HSE06 gives F_{O}–F_{O} in hafnium zirconium oxide (HfZrO4) (#7) (an ordered alloy, in its lowest form at each charge) (remark: the pair may not be bound; not checked against measurements) a minimum principal component of the elastic dipole tensor, charge state +2, Fermi level at the valence band maximum (positive for expansion) of -3.0 eV, an elastic dipole tensor, middle principal component, q = +2, E_F at VBM, positive if the defect expands the lattice of 3.8 eV and a maximum principal elastic dipole, charge +2, E_F − E_VBM = 0 (positive for expansion) of 5.5 eV. r2SCAN predicts that the F–vacancy pair moving on the O sublattice in monoclinic HfO2 (path: the lowest for long-range travel within one plane, charge +1) (remark: a rival form or path lies close; not checked against measurements) has an E_m(ΔV/V_0 = -1.5%, hydrostatic strain) of 2.926 eV, an E_m(ΔV/V_0 = +1.5%, hydrostatic strain) of 2.939 eV, a migration barrier E_m (ε_biaxial = -2%, (001) plane) of 2.848 eV, an E_m under [100] uniaxial stress at -1% strain of 2.943 eV and an E_m under [100] uniaxial stress at +1% strain of 2.910 eV.